DFT results

Cu3Al in Pmmn, (102)-oriented surface by r2SCAN+rVV10 → work function Φ 4.84 eV
KCuHfSe3 in P21/m, (101)-oriented surface by r2SCAN → E_surf 0.36 J/m^2
Nb4CrSi3 in I4/mcm by r2SCAN → max. atomic moment 2.49 Bohr magnetons, saturation magnetisation μ_0M_s 0.00 T, magnitude of the spin polarization at the Fermi level 0.00 %, energetic preference for ferromagnetism over the lowest-lying alternative ordering -288 meV per magnetic atom
Ba2HfSnO6 in Fm-3m by HSE06 with spin-orbit coupling where it matters, over all directions → m_e* 0.37 m_0
AgMg2InS4 in I-42m, (102)-oriented surface by r2SCAN+rVV10 → valence band maximum below the vacuum level 5.86 eV
RbNaGe2O5 in P21 by r2SCAN → hole polaron level depth (ε_pol − E_VBM) 2.61 eV, hole self-trapping energy 1.21 eV
MgAl4As4Te in Pca21, Si-for-As substitution (SiAs) by the study of a defect (r2SCAN+rVV10, against HSE06's band edges, with one trapped carrier's self-interaction removed) → defect formation energy at mid-gap under the most favorable growth conditions 0.72 eV
PbF3 in P2/c by HSE06+D3 → magnetic moment 0.00 μB per atom
NiRu2Os7Cu6Zn2H2 in P3m1, no spin by r2SCAN → calculated band gap 0.00 eV
Co2ZrIn in Fm-3m, (110) surface by r2SCAN → r2SCAN energy change on adsorption of NH3 without dissociation -1.16 eV
Mg2RhPt2 in I4/mmm, (110)-oriented surface by PBEsol → work function Φ 4.42 eV
Zr5Sb4 in P63/mcm by PBEsol → enthalpy of formation -0.77 eV/atom